Calculated properties

At the HSE06 level, a (11-20) slab of trigonal Hf2YN3 [P-3m1] (9.7 Å film) shows a work function of 2.98 eV.
At the BEEF-vdW level, a thin (0001)-oriented layer of Pd3Pt3Mo (about 9 Å thick (on the ordered crystal's own axes), with Au for the outermost Pd) shows a work function of 5.41 eV.
At the HSE06 level, a (001) slab of monoclinic Pt2Rh2Ti3 [C2/m] (12.6 Å film) shows a work function of 4.39 eV.
According to HSE06, a (100) slab of tetragonal Co2LuGe2 [I4/mmm] (7.7 Å film) has a work function of 4.22 eV.
According to HISS, a (10-10) slab of trigonal In2AgNi2 [P-3m1] (11.2 Å film) has a work function of 4.22 eV.
According to HSE06, the (100) surface of Rh2Si [Pnma] (8.0 Å film) has a work function of 4.38 eV.
At the TASK level, a (001) slab of monoclinic AgPt4 [C2/m] (17.9 Å film) shows a work function of 5.53 eV.
According to rev-vdW-DF2, a thin (001)-oriented layer of Hf4MgN5 (about 9 Å thick ({100} on the underlying cubic axes), with Cd for the outermost Mg) has a work function of 3.82 eV.